With HSE06//r2SCAN+rVV10, we obtain for the removal of one surface atom as NH3(g) on (10-10) surface of AlN, capped with one OH per top-layer Al and one H per top-layer N, after uptake of 6.5 HCl per nm² (0.93 nm² surface cell) (remark: not checked against measurements; a rebuilt layer, which a real surface needn't reach; an upper bound; the starting surface has a lower form) a minimum removal energy over the sites sampled, any ligands coming from the surface of 0.52 eV.

With RPBE//r2SCAN+rVV10, we obtain for the removal of one surface atom as SiS(g) on S/CoSi2(111) (Si-Co-Si trilayer termination) at 3.6 S nm⁻², from the clean surface (1.10 nm² surface cell) (remark: not checked against measurements; a rebuilt layer, which a real surface needn't reach; an upper bound) a minimum removal energy over the sites sampled, any ligands coming from the surface of 2.11 eV.

Calculations on the removal of one surface atom as Ir(g) on initially bare Ir(100), after adsorbing 6.8 S per nm² (1.18 nm² cell) with rev-vdW-DF2//r2SCAN+rVV10 (remark: not checked against measurements; an upper bound) yield a minimum removal energy over the sites sampled, any ligands coming from the surface of 8.39 eV.

Calculations on the removal of one surface atom as Cu(g) on copper (100) surface, bare before adsorption, with 1.0 × 10¹⁴ S atoms/cm² adsorbed (1.01 nm² surface cell) with rev-vdW-DF2//r2SCAN+rVV10 (remark: not checked against measurements; an upper bound) yield a minimum removal energy over the sites sampled, any ligands coming from the surface of 4.31 eV.

Calculations on the removal of one surface atom as SiCl(g) on 4H-SiC(0001):H (1 ML H on the top Si layer) after substitution of 6.1 H nm⁻² by Cl (0.98 nm² surface cell) with r2SCAN+rVV10 (remark: not checked against measurements; an upper bound; on the hexagonally stacked one of this polytype's two terraces) yield a minimum removal energy over the sites sampled, any ligands coming from the surface of 9.22 eV.

With r2SCAN+rVV10, we obtain for the removal of one surface atom as SiF4(g) on β-Si3N4(0001) with 6.0 NH2 and 6.0 NH per nm², after adsorbing 4.0 HF per nm² (1.50 nm² cell) (remark: not checked against measurements; an upper bound) a minimum removal energy over the sites sampled, any ligands coming from the surface of 5.58 eV.

With RPBE//r2SCAN+rVV10, we obtain for the removal of one surface atom as SiI2(g) on H-terminated Si(110) surface, one H atop each top Si atom, after I substitution of 7.2 H nm⁻² (1.25 nm² surface cell) (remark: not checked against measurements; a rebuilt layer, which a real surface needn't reach; an upper bound) a minimum removal energy over the sites sampled, any ligands coming from the surface of 1.93 eV.

With r2SCAN+rVV10, we obtain for the removal of one surface atom as NO(g) on initially bare ZrN(100) in which 7.2 N per nm² have been substituted by O (0.84 nm² surface cell) (remark: not checked against measurements; an upper bound) a minimum removal energy over the sites sampled, any ligands coming from the surface of 9.59 eV.